DFT results

U<sub>2</sub>PtSi<sub>2</sub> [C2/m, #12] by r2SCAN => electric field gradient V<sub>zz</sub> at Pt 13.3 ×10²¹ V/m², EFG asymmetry (Pt) 0.10
MnAu3Zn4 [C2/m] by r2SCAN => EFG asymmetry (Mn) 0.08
KIrV<sub>2</sub>O<sub>8</sub> [C2/m, #12] by r2SCAN => electric field gradient V<sub>zz</sub> at Ir -11.9 ×10²¹ V/m², EFG asymmetry (Ir) 0.66
α-SeO<sub>2</sub>, negative charge carriers (e⁻) by HSE06+SOC => thermoelectric power at 300 K and a carrier density of 1e+18 cm⁻³ -544 μV K⁻¹, thermoelectric power at 300 K and a carrier density of 1e+19 cm⁻³ -348 μV K⁻¹, thermoelectric power at 300 K and a carrier density of 1e+20 cm⁻³ -170 μV K⁻¹, thermoelectric power at 300 K and a carrier density of 1e+21 cm⁻³ -49 μV K⁻¹
Ni2FeS4 [Imma] by r²SCAN+SOC => orbital moment of Fe for c-axis magnetisation 0.034 Bohr magnetons, orbital moment per Fe atom (M ∥ a) 0.041 Bohr magnetons
CsMn(CO<sub>3</sub>)<sub>2</sub> [P-1, #2] by r²SCAN+SOC => m<sub>L</sub>(Mn) with the spin axis along [1 0.12 −0.32] -0.003 Bohr magnetons
Mn<sub>2</sub>FeAuN [P4/mmm, #123] by r2SCAN => electric field gradient V<sub>zz</sub> at Mn -3.41 ×10²¹ V/m², EFG asymmetry (Mn) 0.60, Mn NQCC (absolute value) 27.2 MHz, highest-frequency Mn NQR line 7.68 MHz, electric field gradient V<sub>zz</sub> at Fe 1.35 ×10²¹ V/m²
Cd (0001) bonded to quartz-structured SiO<sub>2</sub> (0001) by r²SCAN+rVV10 => interface spacing 3.34 Å
GeSi [P-6m2, #187] by r2SCAN (remark: signs depend on the cell's orientation) => ionic contribution to the Pockels coefficient r<sub>22</sub> -0.01 pm/V
NaHgPO4 [Cmcm] by r2SCAN => Hg NQCC (absolute value) 417 MHz, highest-frequency Hg NQR line 215 MHz
La<sub>8</sub>AuSn<sub>2</sub> [C2/m, #12] by r2SCAN => electric field gradient V<sub>zz</sub> at Au -6.18 ×10²¹ V/m², EFG asymmetry (Au) 0.04, Au NQCC (absolute value) 81.8 MHz, highest-frequency Au NQR line 40.9 MHz
BaZrAs [P4/nmm, #129] by r²SCAN+rVV10 => As NQCC (absolute value) 18.8 MHz
NbFeGa [Imma, #74] by r²SCAN+SOC => orbital moment per Nb atom (M ∥ a) 0.009 Bohr magnetons, orbital moment per Ga atom (M ∥ a) -0.002 Bohr magnetons, orbital moment μ<sub>L</sub> of Nb for b-axis magnetisation 0.005 Bohr magnetons, orbital moment μ<sub>L</sub> of Ga for b-axis magnetisation -0.001 Bohr magnetons
IrB [Cmcm, #63] by r2SCAN => electric field gradient V<sub>zz</sub> at Ir 41.3 ×10²¹ V/m², EFG asymmetry (Ir) 0.06, Ir NQCC (absolute value) 815 MHz, highest-frequency Ir NQR line 408 MHz
Rh<sub>2</sub>NiSn [Fm-3m, #225] by r2SCAN => average atomic basin volume of rhodium from Bader analysis 16.4 Å³, average atomic basin volume of nickel from Bader analysis 11.1 Å³, average atomic basin volume of tin from Bader analysis 14.4 Å³
MnCu4Au [F-43m] by r²SCAN+SOC => orbital moment of Mn for c-axis magnetisation 0.005 Bohr magnetons, orbital moment of Au for c-axis magnetisation 0.018 Bohr magnetons, orbital moment per Mn atom (M ∥ a) 0.006 Bohr magnetons